Within r²SCAN, MgPd2Si (magnesium palladium silicide) (space group Cmcm) is found to have a Pd 4d partial density of states at the Fermi level per eV per Pd atom of 0.17 and a Si 3p partial density of states at the Fermi level per eV per Si atom of 0.41. O9 S2 U1 (space group P-1) was studied in r2SCAN shifted to the HSE06 gap with spin–orbit coupling, where its refractive index for 589 nm light polarised at an angle of 8° to the b-axis equals 1.66, its index of refraction at 589 nm for light polarized 36° from the c-axis equals 1.68 and its refractive index at 589 nm for light polarized at 46° to a equals 1.76. Within r²SCAN, the La-Co-Al compound La3Co2Al3 (space group C2/m) is found to have a mean Bader basin volume V_Bader of La of 23.7 Å^3, a mean Bader basin volume V_Bader of Co of 21.3 Å^3 and a mean Bader basin volume V_Bader of Al of 21.5 Å^3. Within r²SCAN, La2Ni4AlSi3 (space group P-4m2) is found to have a main component Vzz of the EFG tensor at La of 6.32 ×10²¹ V/m², an EFG asymmetry parameter η at the La site of 0.29, an abs(CQ) for La of 31.5 MHz, a highest pure quadrupole resonance frequency of lanthanum of 6.69 MHz, a main component Vzz of the EFG tensor at Al of -1.65 ×10²¹ V/m² and an EFG asymmetry parameter η at the Al site of 0.00. TiV2B (titanium vanadium boride) (space group Cmcm) was studied in r²SCAN, where its ħω_p equals 2.69 eV, its rms electron group velocity at EF equals 2.01 ×10⁵ m/s, its ρ0 × λ equals 15.1 ×10⁻¹⁶ Ω m², its minimum plasma energy ħω_p equals 2.28 eV, its largest intraband plasma frequency equals 3.02 eV and its resistivity–mean free path product along the best axis equals 13.1 ×10⁻¹⁶ Ω m². Within r2SCAN+rVV10 shifted to the HSE06 gap, C5H5Br2N (space group Pca21) is found to have an index of refraction along a at a wavelength of 589 nm of 1.81, a b-axis refractive index at 589 nm of 1.78 and an index of refraction for c-polarized light (589 nm) of 2.12. Within r²SCAN, Zr2Ti2C3 (space group C2/m) is found to have a C44 of 149 GPa, a C55 of 121 GPa, a C66 of 158 GPa, a C15 of 25.8 GPa, a C25 of -7.4 GPa and a C35 of 4.9 GPa. Within HSE, Cu(BF4)F (space group P4/n) is found to have a theoretical energy band gap of 4.8 eV. Sr2AgAl4Si3 (strontium silver aluminum silicide) (space group P-4m2) was studied in r²SCAN, where its E_form equals -0.3 eV per atom. the Ti-Co compound TiCo5 (space group Cmmm) was studied in r²SCAN, where its E_form equals -0.1 eV per atom. LaOsSi3 (lanthanum osmium silicide) (space group I4mm) was studied in r²SCAN, where its reflectivity (450 nm) equals 50 %, its reflectivity (550 nm) equals 55 %, its reflectivity (633 nm) equals 54 % and its reflectivity (650 nm) equals 54 %. Within r²SCAN, the Ca-Rh-Ga-Sn compound Ca2Rh4GaSn3 (space group P-4m2) is found to have a ħω_p (intraband, unscreened) of 4.07 eV, a minimum unscreened plasma energy over polarizations of 3.46 eV, a first (lowest) plasmon energy of 12.42 eV, a localised surface plasmon Q factor (−ε1/ε2) for 633 nm light of 0.55, a solar absorptance αs (opaque) of 36 % and a daylight transmittance of a 10 nm film of 33 %. the Ca-Rh-Bi compound Ca8RhBi2 (space group C2/m) was studied in r²SCAN, where its resistivity–mean free path product along the worst axis equals 92.4 ×10⁻¹⁶ Ω m² and its charge-current spin polarization Pj equals 30 %. Within r2SCAN+U, Li2FeCrO4 (space group P-1) is found to have a volume of 9 Å³ per atom. Within r²SCAN, ScCoRh2C (scandium cobalt rhodium carbide) (space group P4/mmm) is found to have a ⟨q_Bader⟩(Sc) of 1.65 e, a ⟨q_Bader⟩(Co) of 0.13 e, a ⟨q_Bader⟩(Rh) of -0.43 e and a ⟨q_Bader⟩(C) of -0.93 e. The 119Sn Mössbauer spectrum of NbSn5 (space group Pmma) was studied in r²SCAN, where its site-averaged isomer shift δIS (CaSnO3 or SnO2 reference) equals 2.36 mm/s. the Au-Ga-Al compound Au5GaAl (space group Imma) was studied in r²SCAN, where its DOS at EF equals 0.33 per eV per atom. Within r2SCAN+rVV10, CaPaBr6 (calcium protactinium bromide) (space group C2/m) is found to have a theoretical energy band gap of 1.1 eV. the La-Ir-Pt-Au compound La6Ir2PtAu3 (space group C2/m) was studied in r²SCAN, where its ⟨q_Bader⟩(La) equals 1.50 e, its ⟨q_Bader⟩(Ir) equals -1.85 e, its ⟨q_Bader⟩(Pt) equals -1.63 e and its ⟨q_Bader⟩(Au) equals -1.23 e. MnPtSnO6 (manganese platinum tin oxide) (space group P42nm) was studied in r2SCAN+U, where its energy above the hull (EAH) equals 44 meV atom⁻¹, its density ρ equals 7.97 g/cm³ and its DFT+SOC formation energy equals -1.480 eV per atom. Mg6ZnSb (magnesium zinc antimonide) (space group Amm2) was studied in r²SCAN, where its theoretical fundamental gap including spin–orbit effects equals 0.00 eV. Er(SeO3)F (space group P21/c) was studied in HSE (remark: 4f levels left out), where its theoretical min. direct gap equals 6.03 eV. Within r²SCAN, Al1 Fe2 Ga1 Ir2 Ti2 (space group P-4m2) is found to have a dNN(Ir–Al) of 2.57 Å, a dNN(Ti–Fe) of 2.57 Å, a dNN(Ti–Ir) of 2.57 Å and a dNN(Fe–Ga) of 2.58 Å. Nb3Ru3Ir2 (space group Pmmm) was studied in r²SCAN, where its DOS(EF) (with SOC) equals 0.60 per eV per atom and its spin-orbit-corrected cohesive energy E_coh equals 6.67 eV per atom.